Q: What does r²SCAN+rVV10 with HSE06 band edges give for Zn on Cd's site in CdZnSe2 in P-4m2 (in the growth that favours it most)?
A: The E_f(q = 0, EF = E_VBM) is 0.00 eV.

Task: estimate the HSE result for a beryllium-on-aluminum substitution in α-alumina in R-3c.
Answer: zero-phonon line (ZPL) for electron capture at q = 0 6.88 eV, dFC (electron capture, initial charge state 0) 1.44 eV, mean phonon energy of the q → q − 1 electron-capture transition with q = 0 79 meV, lower bound to the Huang-Rhys S factor for electron capture at a centre in charge state 0 18.3, classical NMP barrier (e⁻ capture, initial charge state 0) 5.12 eV and luminescence band maximum for radiative capture of an electron by the defect with charge 0 5.44 eV

Q: What does r²SCAN give for a dilute La impurity in C40 tantalum disilicide (remark: it replaces Ta; with a chemical potential of -1.38 eV for the replaced atom)?
A: The impurity solution energy relative to its pure element is 3.04 eV.

Task: estimate the r²SCAN result for ZrTa3C4(101) surface in I4/mmm (TaC termination above TaC and TaC).
Answer: work function φ 3.74 eV

Task: estimate the r²SCAN+rVV10 with HSE06 band edges result for an iron-on-copper substitution in CuGaTeSe in Cc.
Answer: PL FWHM (300 K, electron capture, initial charge +1) 0.20 eV

Q: What does r²SCAN give for a dilute Ag impurity in eta-Ti3Cu3O (remark: it replaces Cu; with a chemical potential of -0.02 eV for the replaced atom)?
A: The impurity solution energy relative to its pure element is 0.70 eV.

Task: estimate the r²SCAN result for half-Heusler TaCoSn(100) surface (half a layer of Co termination above TaSn).
Answer: scalar surface stress ½ Tr f (positive if tensile) 2.7 N/m

Q: What does r²SCAN give for a pair made of a phosphorus-on-sulfur substitution and a chlorine-on-sulfur substitution in 2H-molybdenum disulfide in P6_3/mmc?
A: The (1−/0) level relative to the valence band maximum is 1.13 eV.